formula & symmetry & case & functional & remark & result \\
\hline
In3Ga3N2As4 & Cm & O substituting for N, 1 in 6 & HSE06 & - & calculated electronic gap between occupied and empty levels 0.000 eV \\
YAu2Al2 & I4/mmm & neutral Al vacancy, 25-atom cell, from the pure elements & MACE-MPA-0 (machine-learned potential) & - & E$_{form}$ 1.40 eV \\
SrSc4Zn5 & P4/mmm & (101) surface, 10.0 Å film & HSE06 & - & workfunction 3.36 eV \\
BaReF$_{6}$ & R$\bar{3}$m, rhombohedral & - & SevenNet-0 (machine-learned potential) & - & mean atomic volume 15.5 A^3/atom \\
ordered Ge$_{0.6}$Si$_{0.4}$ & I$\bar{4}$m2, tetragonal & $\mathrm{Ge_{Si}}^{0}$ defect (site 1 of 2), Si-rich environment, 30 atoms per supercell & LDA & doubtful: it includes the strain energy of another functional's geometry & E$_{form}$ -0.12 eV \\
Ba2HfTaO6 & Fm-3m & K substituting for Ba, 1 in 8 & r2SCAN & - & substitution energy 0.56 eV \\
Hf2SnS5Se & - & Zr substituting for Hf (next to 6 S) in a sheet, 1 in 6 & LDA & doubtful & conduction band minimum below the vacuum level 5.87 eV \\
TiNbZn$_{6}$ & P4/mmm, tetragonal & - & PBEsol+DMFT & - & maximum PM-phase persistent d-shell moment 0.435 μB; largest unscreened (instantaneous) d-shell local moment 1.826 μB; QP mass enhancement 1.254 \\
LaIrSbO & P4/nmm, tetragonal & $\mathrm{Ir_{La}}^{0}$ defect, 32 atoms per supercell & r2SCAN-L & - & near-Fermi-level density of states (DOS, window half-width ≈ 0.4 eV) 0.279 states/eV per atom \\
SnGe$_{2}$SiSe$_{7}$S & P1, triclinic & - & HSE06 & - & compression modulus 18 GPa \\
Zr$_{2}$TaC$_{2}$N(11$\bar{2}$0) & P3m1, trigonal & slab thickness = 6.5 Å & MS-PBEl & - & near-Fermi-level density of states (DOS, window half-width ≈ 0.2 eV) 0.407 states/eV per atom \\
Ca3Y3AgS8 & R-3m & neutral Ag interstitial, 30-atom cell, from the pure elements & LAK & doubtful: it includes the strain energy of another functional's geometry & E$_{form}$ 0.27 eV \\
ZnSbI & C2/c, monoclinic & $\mathrm{In_{Zn}}$ defect, 1-in-10 replacement & PET-MAD-S 1.6+D3(BJ) (machine-learned potential) & - & substitution energy 0.61 eV \\
Fe$_{3}$Pt & Pm$\bar{3}$n, cubic & $\mathrm{Fe_{Pt}}^{0}$ defect, Fe-rich environment, 32 atoms per supercell & r2SCAN+rVV10 & - & E$_{form}$ 0.09 eV \\
La2PdZn & P21/m & (110) surface, 10.6 Å film & r2SCAN+SOC & doubtful: it includes the strain energy of another functional's geometry & surface formation energy 1.07 J/m^2 \\
Hf5TiC6 & P4/mmm & Zr substituting for Hf (site 3 of 3), 1 in 20 & r2SCAN & - & unit cell dimension a 3.257 angstrom; c 13.77 angstrom; doped-site bond distance d$_{avg}$, averaged over the 6 nearest neighbours 2.309 angstrom; relative change in mean atomic volume 0.203 % \\